Calculated properties

When Ni3Fe2Mn in Pmmm, #47 ((100) plane strained biaxially by -1.2%) is calculated with PBEsol, the longest distance from Ni to its first shell of neighbours is 2.470 Å and the strain normal to the (100) plane is 0.545 %. We ran PBEsol on Ni3Fe5 in C222, #21 ((001) plane strained biaxially by +1%) and found that its longest distance from Ni to its first shell of neighbours is 2.522 Å and its strain normal to the (001) plane is -0.707 %. We ran PBE on Ni3Sn4 in C2/m (-1% uniaxial strain along [010]) and found that its longest distance from Ni to its first shell of neighbours is 2.801 Å and its mean transverse strain is 0.356 %. When Al5Ni3CoRu in Amm2, #38 is calculated with PBE, the longest distance from Ni to its first shell of neighbours is 2.974 Å. We ran PBEsol on NiCo3Si8 in Pmmm, #47 ((001) plane strained biaxially by +1%) and found that its longest distance from Ni to its first shell of neighbours is 2.339 Å and its strain normal to the (001) plane is -0.808 %. When MnP-type NiSi in Pnma (-3% biaxial strain in the (001) plane) is calculated with PBE, the longest distance from Ni to its first shell of neighbours is 2.759 Å and the strain normal to the (001) plane is 3.403 %. When Pt3NiSi4 in Pmc21 (+0.75% biaxial strain in the (001) plane) is calculated with PBE, the longest distance from Ni to its first shell of neighbours is 2.918 Å and the strain normal to the (001) plane is -0.742 %. When RuCoNi2Si8 in P2/m (-1.2% biaxial strain in the (001) plane) is calculated with PBE, the longest distance from Ni to its first shell of neighbours is 2.404 Å and the strain normal to the (001) plane is 1.260 %. We ran PBE on Hf2CoNi3Si4 in C222 (-1.5% biaxial strain in the (001) plane) and found that its longest distance from Ni to its first shell of neighbours is 2.254 Å and its strain normal to the (001) plane is 1.411 %. We ran PBEsol on Mg4Ni3 in C2/m (-4.5% biaxial strain in the (001) plane) and found that its longest distance from Ni to its first shell of neighbours is 2.773 Å and its strain normal to the (001) plane is 6.717 %. We ran PBE on In2Ni3Sb2 in Cm, #8 ((010) plane strained biaxially by +3%) and found that its longest distance from Ni to its first shell of neighbours is 3.123 Å and its strain normal to the (010) plane is -3.018 %. When NiFe7 in C2/m, #12 ((001) plane strained biaxially by -1%) is calculated with LDA, the longest distance from Ni to its first shell of neighbours is 2.388 Å and the strain normal to the (001) plane is 0.636 %. When Ni2Co3Si10 in C2/m, #12 (-1.5% uniaxial strain parallel to [010]) is calculated with PBE, the longest distance from Ni to its first shell of neighbours is 2.360 Å and the mean transverse strain is 0.474 %. When CoNiSi2 in Pmc21 (at 6 GPa) is calculated with PBE, the longest distance from Ni to its first shell of neighbours is 2.705 Å and the change in volume is -3.127 %. When NiPd2RuSi4 in Pm, #6 (+1.2% uniaxial strain parallel to [100]) is calculated with PBEsol, the longest distance from Ni to its first shell of neighbours is 2.431 Å and the mean transverse strain is -0.478 %. We ran PBEsol on NiPtCo in Imm2, #44 (+1.5% uniaxial strain parallel to [100]) and found that its longest distance from Ni to its first shell of neighbours is 2.661 Å and its mean transverse strain is -0.429 %. When AlNiNa2F7 in Imma, #74 is calculated with PBEsol, the longest distance from Ni to its first shell of neighbours is 1.980 Å. When PdNiGe2 in Pmn21 (+2% uniaxial strain along [010]) is calculated with PBE, the longest distance from Ni to its first shell of neighbours is 3.043 Å. When In5AuNi2Pd2 in Pm, #6 ((001) plane strained biaxially by +2%) is calculated with PBEsol, the longest distance from Ni to its first shell of neighbours is 3.095 Å and the strain normal to the (001) plane is -2.211 %. When Pd3Ni3GeSi2 in Pm (+3% uniaxial strain along [100]) is calculated with PBEsol, the longest distance from Ni to its first shell of neighbours is 2.883 Å and the mean transverse strain is -1.244 %. When Co3Ni5B4 in Amm2 (at 8 GPa) is calculated with PBE, the longest distance from Ni to its first shell of neighbours is 2.680 Å and the change in volume is -2.884 %. We ran LDA on Sn2Cu3Ni3 in Pmm2, #25 ((001) plane strained biaxially by -1.2%) and found that its longest distance from Ni to its first shell of neighbours is 2.740 Å and its strain normal to the (001) plane is 1.570 %. When NiPtS2 in Pmmm, #47 ((001) plane strained biaxially by -3%) is calculated with PBEsol, the longest distance from Ni to its first shell of neighbours is 2.149 Å and the strain normal to the (001) plane is 2.629 %. We ran PBEsol on NiPtV in Pmmm, #47 ((001) plane strained biaxially by -3%) and found that its longest distance from Ni to its first shell of neighbours is 2.871 Å and its strain normal to the (001) plane is 2.712 %.